Be4ReN5 (Cc, no. 9) / r²SCAN / optical dielectric constant calculated with r2SCAN 6.51
Tl3Ta3O6(BO3)2 (P-62m) / r²SCAN / optical dielectric constant calculated with r2SCAN 4.93
KYSe2 (R-3m, no. 166) / r²SCAN / optical dielectric constant calculated with r2SCAN 4.97
ZnAl2Sb2Te (Imm2, no. 44) / r²SCAN / optical dielectric constant calculated with r2SCAN 9.48
Li2ZnSiS4 (I-4, no. 82) / r²SCAN / optical dielectric constant calculated with r2SCAN 4.36
Ca3Y2Te6 (R-3m, no. 166) / r²SCAN / optical dielectric constant calculated with r2SCAN 6.84
potassium aluminum tetrafluoride (P4/mbm, no. 127) / r²SCAN / optical dielectric constant calculated with r2SCAN 1.94
orthorhombic indium(II) sulfide (Pnnm, no. 58) / r²SCAN / optical dielectric constant calculated with r2SCAN 8.50
SO3I2Cl (C2/m, no. 12) / r²SCAN / optical dielectric constant calculated with r2SCAN 4.65
Sr2Si(CN2)4 (I-4) / r²SCAN / optical dielectric constant calculated with r2SCAN 3.01
RbBF4 (I-42m) / r²SCAN / optical dielectric constant calculated with r2SCAN 1.73
PaO2Cl (P-3m1, no. 164) / r²SCAN / optical dielectric constant calculated with r2SCAN 4.67
Sr2CdWO6 (C2/m, no. 12) / r²SCAN / optical dielectric constant calculated with r2SCAN 4.33
SrHfSiO5 (C2/c, no. 15) / r²SCAN / optical dielectric constant calculated with r2SCAN 3.33
LISe (R-3m, no. 166) / r²SCAN / optical dielectric constant calculated with r2SCAN 7.30
KScSiO4 (I-4) / r²SCAN / optical dielectric constant calculated with r2SCAN 2.51
cubic potassium tetrahydroborate (F-43m, no. 216) / r²SCAN / optical dielectric constant calculated with r2SCAN 2.27
potassium calcium trichloride (Cmcm, no. 63) / r²SCAN / optical dielectric constant calculated with r2SCAN 2.58
beryllium carbonate (Cc, no. 9) / r²SCAN / optical dielectric constant calculated with r2SCAN 2.32
Rb2KInF6 (Fm-3m, no. 225) / r²SCAN / optical dielectric constant calculated with r2SCAN 2.02
Cs2ZnSiS4 (C2, no. 5) / r²SCAN / optical dielectric constant calculated with r2SCAN 3.55
TlBiHgTe3 (Cmcm, no. 63) / r²SCAN / optical dielectric constant calculated with r2SCAN 17.91
Ac2TeI4 (C2/m, no. 12) / r²SCAN / optical dielectric constant calculated with r2SCAN 5.22
spinel CdIn2Se4 (Fd-3m) / r²SCAN / optical dielectric constant calculated with r2SCAN 8.02